Cd1 O7 P2 Zn1 in C2, monoclinic was studied in DFT (PBE), where its mean distance from Zn to its 4 nearest neighbours equals 2.134 Å and its mean distance from Cd to its 4 nearest neighbours equals 2.248 Å.

A (001)-oriented surface of B1 ZrN (9.1 Å thick) was studied in DFT (PBEsol), where its mean distance to the nearest neighbour equals 2.203 Å, its distance between the film's outermost nuclei equals 6.900 Å and its shortest distance between two atoms equals 2.127 Å.

Within DFT (r2SCAN), the (110) surface of CsTlClI in P4mm (3.4 Å film) is found to have an electron affinity of 1.8 eV.

A (11-20)-oriented surface of Ge1 S1 Sn1 Te1 in R3m, rhombohedral (6.2 Å thick) was studied in DFT (PBEsol), where its mean distance to the nearest neighbour equals 2.565 Å, its distance between the film's outermost nuclei equals 4.253 Å and its shortest distance between two atoms equals 2.443 Å.